Calculated properties

With scalar-relativistic ωB97M-V, we obtain for a two-atom system of uncharged Li and Hg in free space (zero of energy at infinitely separated atoms, lowest electronic state obtained) (remark: not checked against measurements) a two-body interaction energy at 1.5 Å separation of 6.108 eV, a two-body interaction energy at 1.6 Å separation of 4.341 eV, a two-body interaction energy at 1.8 Å separation of 2.239 eV, a two-body interaction energy at 2 Å separation of 1.027 eV, a two-body interaction energy at 2.2 Å separation of 0.377 eV and a two-body interaction energy at 2.4 Å separation of 0.053 eV.